DFT results

Compound	System	Method	Remark	Result
bare Mo(110)	inhibitor layer of tris(dimethylamino)(methyl)silane (bound by SiMe(NMe2)3 → SiC5H15N2* + C2H6N*), 1.54 nm² cell	RPBE//r²SCAN+rVV10	r2SCAN+rVV10 missed its lab check on layers' densities and losses	coverage at saturation, defined by site exhaustion or by further molecules gaining over 1.7 eV less than the first 1.3 molecules per nm²
the gas-phase dissociation SiMe2(iPr)⁺ → SiMe(iPr) + CH3⁺	-	ωB97M-V//ωB97X-D3(BJ)	not checked against measurements	ΔE_diss(0 K) 6.40 eV
P absorbed interstitially just beneath the NiSi(111) surface with Ni/Si termination	axes b < a < c, 1.3 P atoms/nm², most stable site up to 2.15 Å deep	rev-vdW-DF2	metastable, as a structure with a displaced host atom lies over 1 eV lower	frequency ν of the softest of the three localized P modes with the host held fixed 242 cm^-1; wavenumber ν̃ of the second highest of three localised phosphorus vibrations in a static lattice 310 cm^-1; highest of the three P normal-mode frequencies in a rigid host 357 cm^-1
solid Sn(C8H15N2)2 (C8H15N2 has SMILES CC(C)(C)N=C1CCC[N-]1)	molecular crystal, space group P21/c, 4 formula units per primitive cell	rev-vdW-DF2	this method missed its lab check on differences between like compounds; this functional's sublimation energies depend on the pseudopotentials	static sublimation energy without vibrational contributions 128.4 kJ mol⁻¹; heat of sublimation at 298 K (approximated as static energy − 2RT) 123.4 kJ mol⁻¹; rigid-molecule static sublimation energy (in-crystal molecular geometry) 137.1 kJ mol⁻¹; energy change upon gas-phase geometry optimization of a molecule extracted from the crystal -8.8 kJ mol⁻¹
β-Si3N4(0001) with 6.0 OH and 6.0 NH per nm²	reaction Ru(tmm)(CO)3 → Ru(tmm)(CO)2* + CO (Ru(tmm)(CO)3 = tricarbonyl(trimethylenemethane)ruthenium) at a full inhibitor layer of (dimethylamino)trimethylsilane (bound by SiMe3(NMe2) + H* → SiC3H9* + C2H7N; 2.0 per nm²), less one molecule per cell,, 1.50 nm² cell, gas at 10 Pa	transition-state theory on r²SCAN+rVV10	not checked against measurements; an unconfirmed saddle; the slab has a lower form; with estimated vibrations	E_a(from adsorbed state, 250 °C) in the Arrhenius rate law 1.69 eV; log10 of the first-order pre-exponential factor for reaction of the adsorbed species in s⁻¹ at 250 °C 13.6; log10[k(250 °C)/s⁻¹] for the adsorbed precursor state reacting -2.7; log10 of the back-reaction rate constant in s⁻¹ at 250 °C 8.8; log10 of the reaction probability at 250 °C -14.6
substitutional Ti on the Al site at the Σ3 (112)[1-10] symmetric tilt grain boundary of CsCl-type RuAl	substitutional at the most compressed Al site, one solute per 0.87 nm²	DFT (r2SCAN)	not checked against measurements; the host has moments that may be an artifact	solute segregation energy, referenced to a substitutional site in bulk RuAl (negative values favour segregation) 0.03 eV
In dangling bond (backed by two P and one O) with added H near the interface of Al2O3 on In-terminated InP(001)	0.4 Å inside InP from interface 1, the cation-terminated top InP (001) surface capped by Al2O3	HISS	one site in one model; shallow levels aren't counted; a lower structure may be missing	stable charge from the valence band maximum to the conduction band minimum of InP 0.00 e
the gas-phase dissociation MoCl(CO)2 → Mo(CO)2 + Cl	-	ωB97M-V//ωB97X-D3(BJ)	not checked against measurements; a ground state's spin is unsure	bond strength (BDE, 0 K) 4.46 eV
amorphous SiO2 with 4.1 OH per nm²	reaction [CH3O3S]* + MoCl5 → Cl* + [CH3O3S]MoCl4 at a full inhibitor layer of methanesulfonic acid (bound by MeSO3H + OH* → CH3SO3* + H2O; 3.4 per nm²), 1.45 nm² cell, gas at 10 Pa	transition-state theory on rev-vdW-DF2//r²SCAN+rVV10	not checked against measurements; a structure isn't fully relaxed; from a constrained structure, not a true saddle; one patch of a glass that a learned potential made; the slab has a lower form; with estimated vibrations	E_a(from adsorbed state, 400 °C) in the Arrhenius rate law 1.18 eV; log10[k(400 °C)/s⁻¹] for the adsorbed precursor state reacting 4.3; log10 of the back-reaction rate constant in s⁻¹ at 400 °C 5.9; log10 of the reaction probability at 400 °C -9.1
amorphous oxide with a metal composition of In:Ga:Zn = 4:1:1	O atom (bonded to 3 In at 2.07 to 2.11 Å), no defects, quench #1	DFT (r2SCAN)	such values missed their lab check; a learned potential made the glass	¹⁷O C_Q 5.06 MHz; quadrupole asymmetry parameter η 0.29
bare β-Ga2O3(010)	C atom (in C5HF6O2; bonded to H and 2 C, and to Ga of the surface) of reacted hexafluoroacetylacetone (enol) (split into C5HF6O2 (on Ga and O) and H (on O)), coverage 0.73 per nm²	HSE06 ΔSCF on r²SCAN+rVV10 geometries	not checked against measurements; the surface is metastable, as it has a lower form; other products may be lower	C 1s core-level shift (CLS) referenced to C bonded to H and 2 C atoms in gas-phase hexafluoroacetylacetone (Hhfac) -1.33 eV
clean (0001) surface of ruthenium	reaction HfCp(NMe2)3 → Hf(C5H5)(NMe2)2* + NMe2* (HfCp(NMe2)3 = (cyclopentadienyl)tris(dimethylamido)hafnium) at a full inhibitor layer of aniline (bound by aniline → C6H6N* + ½ H2; 1.9 per nm²), 1.57 nm² periodic slab model	r²SCAN+rVV10	an unconfirmed saddle	partial charge of the reacting Ru atom at the transition state from Bader analysis 0.07 e; partial charge of the reacting Hf atom at the transition state from Bader analysis 2.26 e; partial charge of the reacting N atom at the transition state from Bader analysis -1.09 e